ZnIn$_{2}$GeN$_{4}$ in I$\bar{4}$, no. 82 by r²SCAN → net magnetization 0.00 μ_B/atom
Li2MnN2 in Ibam by r²SCAN → modulus of rigidity (G) 51 GPa, Young's modulus 130 GPa
Pa$_{2}$AlC$_{2}$ in I4/mmm, no. 139 by PBEsol → modulus of rigidity (G) 94 GPa, Young's modulus 236 GPa
MgSn(AsO$_{4}$)$_{2}$ in C2/m, no. 12 by r²SCAN → modulus of rigidity (G) 53 GPa, Young's modulus 130 GPa